DFT results

Formula	System	Theory	Remark	Zero-point correction to the activation barrier (from the adsorbed state) [eV]	Zero-point correction to the adsorption energy before reaction [eV]
Ge(100)-(2×1), with one OH and one H on each dimer, and every OH on the same side of the row	etch step (*Ge)2(*GeH)Ge(OH) + HCl(g) → (*Ge)2GeCl(OH) + *GeH2 (HCl breaking the Ge-Ge dimer bond), at the Ge that starts bonded to O at 1.80, Ge at 2.44, Ge at 2.45 and Ge at 2.51 Å, whose 2.51 Å bond breaks, 1.28 nm² cell	r²SCAN+rVV10	a proton is already shared or passed in the adsorbed state	-0.15	0.13